First-principles data

CuIn₃K₂Se₆ (No. 15) by optB86b-vdW → ΔH_f -0.74 eV/atom